Simulation summary

Si, Cl_i, spin magnetic moments of 0 and 1 μB in charge states +1 and 0, respectively
functional: HISS
remark: depends on the cell's size
ΔQ (+1/0): 0.51 amu^½ Å
max. atomic displacement, +1/0: 0.04 angstrom

β-Si3N4, Sb_Si, spin magnetic moments of 0 and 1 μB in charge states -1 and -2, respectively
functional: HISS
remark: it has rearranged away from the named sites
ΔQ (-1/-2): 2.63 amu^½ Å
max. atomic displacement, -1/-2: 0.21 angstrom

monoclinic HfO2, S_O, O site in a shell of 3 Hf, mean radius 2.08 Å, charge states +3 and +2 with net moments of 1 μB and 0 μB respectively
functional: DD-r2SCAN
remark: it has rearranged away from the named sites; one charge is never the lowest (negative U)
ΔQ (+3/+2): 4.96 amu^½ Å
max. atomic displacement, +3/+2: 0.45 angstrom

GaN, In_Ga-V_N pair, spin magnetic moments of 0 and 1 μB in charge states +3 and +2, respectively
functional: HISS
ΔQ (+3/+2): 4.63 amu^½ Å
max. atomic displacement, +3/+2: 0.35 angstrom